LDA (VWN) gives V3S4Se2 in #164 (remark: doubtful) a magnetization M of 0.00 μ_B/atom.
PW91 gives a sheet of VPtS2Se2 (on the lattice of VSnS2Se2) a magnetization M of 0.18 μ_B/atom.
optB88-vdW predicts that RuAsI in #187 (lattice parameters set to MoAsI values) has a magnetization M of 0.19 μ_B/atom.
GGA-PBE predicts that La2Mn3Al9 in #63 has a magnetization M of 0.53 μ_B/atom.
GGA-PBE predicts that LaCeNiO4 in I4mm (+3% biaxial strain in the (001) plane, other dimensions held) (remark: doubtful) has a magnetization M of 0.06 μ_B/atom.
HSE03 predicts that CoNi2WO6 in R3 (at 2 GPa) has a magnetization M of 0.30 μ_B/atom.
HSE06 predicts that huntite-type LaFe3B4O12 (+1.5% biaxial strain parallel to (0001), zero out-of-plane strain) (remark: not the ground state) has a magnetization M of 0.75 μ_B/atom.
GGA-PBE predicts that a nanosheet of WVS2Se2 (lattice parameters set to WMoS2Se2 values) has a magnetization M of 0.01 μ_B/atom.
HSE06 gives BiVN2F2 in #65 a magnetization M of 0.28 μ_B/atom.
PBE+U predicts that Mn3Co3B4O12 in R3 has a magnetization M of 0.27 μ_B/atom.
PBE+U predicts that EuMn4Al8 in #139 has a magnetization M of 0.00 μ_B/atom.
GGA-PBE gives Hf4Fe5Ni3 in #194 a magnetization M of 0.60 μ_B/atom.